Computed values

Crystal & Space group & Case & Theory & Remark & Surface energy σ [J m⁻²] \\
\hline
C14 Laves phase Mg2Cu3Si & - & (10-12) face & DFT (r2SCAN) & - & 1.33 \\
trisodium orthovanadate & I-42m & (110) face & DFT (r2SCAN) & may be polar & 1.42 \\
LiRh4InGa4 & P4/m & (100) face & r2SCAN+rVV10 & - & 1.54 \\
Na8Ca & I4/mmm & (301) surface & DFT (r2SCAN) & - & 0.26 \\